Computed values

| compound | space group | case | experimental value | theory | result |
|---|---|---|---|---|---|
| monoclinic BiMnS2Cl | C2/m | +3% (001) biaxial strain, out-of-plane dimension fixed | - | BLYP+U | electron effective mass 0.41 m_e |
| rutile GeO2 | P42/mnm | +2% uniaxial deformation along [100] | unstrained GeO2 (rutile, P42/mnm): optical gap 5.35 eV (direct-allowed transition) | HSE06+D3(BJ) | calculated band gap 3.51 eV |
| La2Au4GaSb | R-3m | - | - | PBEsol | DOS near EF (about ±0.2 eV) 0.405 states/eV per atom |
| MgZn4Te5 | R3m | - | - | MACE-MPA-0+D3(BJ) (machine-learned potential) | lowest optical phonon frequency at Γ (imaginary shown as negative) 25.13 cm^-1 |
| trigonal Sc2Ge2Te5 | P-3m1 | - | - | rev-vdW-DF2 | formation enthalpy -0.70 eV atom⁻¹ |
| orthorhombic Ti2ZrPb3O9 | Cmmm | - | - | HSE06 | calculated band gap 3.28 eV |
| antifluorite Mg2Ge | Fm-3m | - | - | LAK | average volume per atom 21.7 Å³/atom |
| rhombohedral TiAl2BaO6 | R32 | - | - | mBJ | calculated band gap 2.14 eV |
| tetragonal Sn2Mn5ScC2 | I4/mmm | - | - | MACE-MPA-0 (machine-learned potential) | average volume per atom 13.3 Å³/atom |
| HfRuN2 | P-6m2 | - | - | PBE | formation enthalpy -0.16 eV atom⁻¹ |
| NiAs-type TiS | - | - | a = 3.299, c = 6.38 Å (NiAs type, 298 K), density 4.57 g/cm³ (x-ray) | PBEsol | unit cell dimension a 3.208 Å; c 6.413 Å; volumetric mass density 4.645 g/cm^3; nearest-neighbor distance averaged over all atoms 2.450 Å |
| RbGeBr2I | P4/mmm | - | - | PET-OMAD-S (machine-learned potential) | formation enthalpy -1.09 eV atom⁻¹ |